* Ga3Al2AsN2P2 (space group Cm): SG4 calculated band gap 0.00 eV
* ZnSnO3 (zinc metastannate) (space group Amm2, no. 38): HSE06 calculated band gap 2.21 eV [measured: ZnSnO3 (phase not stated): band gap = 3.5 eV (1e+20 carriers per cm³)]